We ran r²SCAN+rVV10 on a (131)-oriented surface of W<sub>5</sub>Mo (Cmmm, orthorhombic) and found that its work function is 4.88 eV.
When rock-salt YN (Fm-3m, cubic) is calculated with r²SCAN, the strongest infrared line is 192 cm⁻¹, the strength of the strongest infrared line is 4450 km/mol per formula unit, the strength per volume of all the infrared lines is 151.68 km/mol per Å³, the share of the strongest infrared line in the strength of all is 100 % and the highest vibration at Γ, without the longitudinal shift is 192 cm⁻¹.
We ran r²SCAN+rVV10 on Li<sub>3</sub>ScTiV<sub>3</sub>Co<sub>5</sub>Ge<sub>5</sub> (P1, triclinic) and found that its net moment is 0.00 μB per atom.
When TiO<sub>2</sub> (Fd-3m, cubic) is calculated with a fit to the RPA's screening (on r²SCAN's bands), the inverse range of the screening is 1.03 Å⁻¹.
When Sc<sub>2</sub>S<sub>3</sub> (C2/m, monoclinic) is calculated with r²SCAN, the density is 2.87 g/cm³, the energy above competing phases is 32 meV/atom and the cohesive energy is 5.55 eV/atom. In experiments on Sc2S3 (Fddd), the density is 2.917 g/cm³ (x-ray) and the cohesive energy is 5.71 eV per atom (heats of formation).
When Ge<sub>10</sub>Se<sub>3</sub> (Im-3, cubic) is calculated with HSE, the computed band gap is 0.95 eV.
When K<sub>3</sub>BaBi<sub>4</sub>O<sub>12</sub> (Im-3m, cubic) is calculated with r²SCAN+rVV10, the net moment is 0.00 μB per atom.
We ran r²SCAN+rVV10 on Tl<sub>6</sub>Ti<sub>2</sub>O<sub>6</sub>S (C2/m, monoclinic) and found that its density is 7.34 g/cm³, its energy above competing phases is 23 meV/atom and its cohesive energy is 4.68 eV/atom.
We ran HSE on SrMo<sub>4</sub>O<sub>8</sub> (P-1, triclinic) and found that its computed least direct gap is 0.96 eV.
When InAs (Pnnm, orthorhombic) is calculated with r²SCAN+rVV10, the net moment is 0.00 μB per atom.
We ran isotropic Eliashberg theory in r²SCAN on Ti<sub>2</sub>V<sub>3</sub>C<sub>5</sub> (R-3m, rhombohedral) (spin-orbit: if heavy) and found that its superconducting temperature by isotropic Eliashberg theory is 7.5 K.
We ran r²SCAN on RbAg3Au2 (Cmcm) and found that its phonon-limited resistivity at 300 K along the best direction is 13.65 μΩ cm.